Calculated properties

CaSc2Zn9 (C2/m) was studied in SG4, where its theoretical Eg equals 0.00 eV.
Within DFT-PBEsol, Sc4ZrNi5(110) surface (P4/mmm) (8.8-Å-thick slab) is found to have an electronic density of states near the Fermi level (within about 0.2 eV) of 0.745 states/eV per atom.